DFT results

With rev-vdW-DF2, we obtain for Sc(N(CH3)2) adsorbed on Al/Sc-terminated Al3Sc(111) a d_C–N of the adsorbed species of 1.46 Å.